Calculated properties

ZnCd3Cl6Br2 in P3m1, no. 156; PBE+D3; directionally averaged hole effective mass (harmonic mean): 0.987 m0